Calculated properties

Within r2SCAN meta-GGA, Pd6CuAg3Sb2 (Cm) (remark: doubtful: it includes the strain energy of another functional's geometry) is found to have an E_mix (ref. Pd3Ag2Sb and Pd3Cu2Sb, both Cmmm) of 14.12 meV atom⁻¹.